[TASK] an O vacancy with added 2 H near the interface of monoclinic HfO2(001) on amorphous SiO2, 0.2 Å into the monoclinic HfO2 from interface 1 (remark: one site in one model; one charge is only metastable; the passivant doesn't stay bonded at the defect; a nearby site is lower; a lower state of another sort isn't counted; includes a wider rearrangement of the stack; the same calculation in HSE06 missed its lab check): (+3/+2) charge transition level above the VBM of monoclinic HfO2 = -0.48 eV